DFT results

NiAl (Pm-3m), dissolved Ta, rich limits set by the pure elements or spontaneous vacancies, ignoring other compounds by optB86b-vdW on r2SCAN geometries (remark: the same calculation in r2SCAN missed its lab check; this route is in doubt) => Q (V_Ni mechanism, equilibrium, Ni-rich, from the most stable site) 6.28 eV, Q (V_Al mechanism, equilibrium, Ni-rich, from the most stable site) 2.46 eV, Q (V_Ni mechanism, equilibrium, Al-rich, from the most stable site) 3.09 eV, Q (V_Al mechanism, equilibrium, Al-rich, from the most stable site) 3.52 eV